{"formula": "a-SiO₂ slab with 4.1 surface OH per nm²", "case": "Mo(C6H6)2 adsorbed on a full inhibitor layer of acetic acid (bound by AcOH + OH* → C2H3O2* + H2O; 3.4 per nm²), A = 1.45 nm², P = 10 Pa", "xc": "transition-state theory on optB88-vdW//r2SCAN+rVV10", "remark": "not checked against measurements; a structure isn't fully relaxed; one patch of a glass that a learned potential made; the slab has a lower form; with estimated vibrations", "base-10 logarithm of the equilibrium fractional coverage of the intact adsorbate at 250 °C, without reactions": -4.7}
{"formula": "P substituting for Mo at the tetragonal MoSi₂(110)/Ti-terminated TiN(111) coincidence interface", "case": "interfacial solute density of one atom per 0.71 nm², 4:9 surface cells in coincidence at 0.1°, TiN side strained by 0.9% and 0.6%", "xc": "r2SCAN", "remark": "not checked against measurements; an idealized interface, with no sites tried inside the TiN; the conductor would break within itself first", "E_seg^FS, substitutional solute from bulk MoSi₂ to the MoSi₂ fracture surface (negative = bound) [eV]": -4.50}